Simulation summary

1. shortite Na₂Ca₂(CO₃)₃, (102) face: r²SCAN+rVV10 surface formation energy 0.8 J/m2
2. MgBeSe₂ in I4̄2d, (101) face: r²SCAN+rVV10 surface formation energy 0.8 J/m2
3. Cu₂InAlS₄ in I4̄, (101) face: r²SCAN+rVV10 surface formation energy 0.7 J/m2
4. Nd₂Te₅ in Cmcm, (010) face: r²SCAN+D4 surface formation energy 0.1 J/m2
5. Mg₂Ga₂SeS₄ in P3m1, (0001) face: r²SCAN+rVV10 surface formation energy 0.1 J/m2
6. Th₂CBr₃ in C2/m, (401̄) face: r²SCAN+rVV10 surface formation energy 0.2 J/m2
7. LiInSe2 in Pna21, (011) surface: r²SCAN+rVV10 surface formation energy 0.6 J/m2
8. Fe₃Co in P4/mmm, (211) face: RPBE surface formation energy 2.3 J/m2